Computed values

[r²SCAN+D3(BJ)] BiSbS2Br2 (Pmn21) (remark: doubtful: it includes the strain energy of another functional's geometry): mixing enthalpy with respect to Pnma SbSBr and Pnma BiSBr = -2.745 meV atom⁻¹